Calculated properties

* Ta4HfSi3(101) (space group I4/mcm), 6.8 Å film: r2SCAN+SOC (remark: doubtful: it includes the strain energy of another functional's geometry) surface energy γ 2.1 J m-2
* Al3Ir(0001) (space group P63/mmc), 3.9 Å film: r2SCAN+rVV10 (remark: doubtful: it includes the strain energy of another functional's geometry) surface energy γ 2.0 J m-2
* IrSr2O3(100) (space group Immm), 5.5 Å film: SevenNet-0 (machine-learned potential) surface energy γ 1.1 J m-2
* Mn2Te3(10-11) (space group P63/mcm), 6.1 Å film: LDA (remark: doubtful: it includes the strain energy of another functional's geometry) surface energy γ 0.7 J m-2